Q: What does detailed balance with unit sticking on RPBE//rev-vdW-DF2 give for a cyclo[C(CH2)CHCHCHCH] adsorbate on Ni-terminated Ni2Si(100) in the δ phase (setting with b < a < c) (remark: the same calculation in rev-vdW-DF2 missed its lab check on binding energies)?
A: The log10 of the desorption rate constant in s⁻¹ (200 °C) is 4.3, the log10 of the desorption rate constant in s⁻¹ (300 °C) is 6.7 and the log10 of the desorption rate constant in s⁻¹ (400 °C) is 8.3.

Q: What does detailed balance with unit sticking on RPBE//rev-vdW-DF2 give for O2(ads) on IrAl(110) with Al/Ir termination (remark: the same calculation in rev-vdW-DF2 missed its lab check on binding energies; some starts fell apart, so it may be short-lived)?
A: The log10 of the desorption rate constant in s⁻¹ (200 °C) is 11.5, the log10 of the desorption rate constant in s⁻¹ (300 °C) is 12.3 and the log10 of the desorption rate constant in s⁻¹ (400 °C) is 12.9.

Task: estimate the detailed balance with unit sticking on optB88-vdW//rev-vdW-DF2 result for SiH3OC(CH3)(CHC(CH3)(O)) on NiSi(111) terminated by both Ni and Si (remark: the same calculation in rev-vdW-DF2 missed its lab check on binding energies; a lower, chelated state may have been missed).
Answer: log10 of the desorption rate constant in s⁻¹ (200 °C) -4.3, log10 of the desorption rate constant in s⁻¹ (300 °C) -0.3 and log10 of the desorption rate constant in s⁻¹ (400 °C) 2.6

Q: What does detailed balance with unit sticking on r2SCAN+rVV10//rev-vdW-DF2 give for AlH3(N(CH3)3) adsorbed on the Ru (0001) facet (remark: the same calculation in rev-vdW-DF2 missed its lab check on binding energies)?
A: The log10 of the desorption rate constant in s⁻¹ (200 °C) is -32.4, the log10 of the desorption rate constant in s⁻¹ (300 °C) is -23.8 and the log10 of the desorption rate constant in s⁻¹ (400 °C) is -17.7.

Q: What does detailed balance with unit sticking on RPBE//rev-vdW-DF2 give for adsorbed AlH(CH3)2 on the Al-terminated γ-TiAl(110) surface (remark: the same calculation in rev-vdW-DF2 missed its lab check on binding energies)?
A: The log10 of the desorption rate constant in s⁻¹ (200 °C) is 9.4, the log10 of the desorption rate constant in s⁻¹ (300 °C) is 10.9 and the log10 of the desorption rate constant in s⁻¹ (400 °C) is 11.9.

Q: What does detailed balance with unit sticking on RPBE//rev-vdW-DF2 give for the BH2OH adsorbate on Mo(111) (remark: the same calculation in rev-vdW-DF2 missed its lab check on binding energies)?
A: The log10 of the desorption rate constant in s⁻¹ (200 °C) is 4.9, the log10 of the desorption rate constant in s⁻¹ (300 °C) is 7.0 and the log10 of the desorption rate constant in s⁻¹ (400 °C) is 8.5.

Q: What does detailed balance with unit sticking on r2SCAN+rVV10//rev-vdW-DF2 give for H2O adsorbed on Al-terminated Al3Ta(110) (remark: the same calculation in rev-vdW-DF2 missed its lab check on binding energies)?
A: The log10 of the desorption rate constant in s⁻¹ (200 °C) is 8.9, the log10 of the desorption rate constant in s⁻¹ (300 °C) is 10.0 and the log10 of the desorption rate constant in s⁻¹ (400 °C) is 10.6.

Task: estimate the detailed balance with unit sticking on r2SCAN+rVV10//rev-vdW-DF2 result for Al(CH3)3 adsorbed on Rh(111) (remark: the same calculation in rev-vdW-DF2 missed its lab check on binding energies; the slab's lower magnetic state isn't used).
Answer: log10 of the desorption rate constant in s⁻¹ (200 °C) -9.7, log10 of the desorption rate constant in s⁻¹ (300 °C) -4.9 and log10 of the desorption rate constant in s⁻¹ (400 °C) -1.6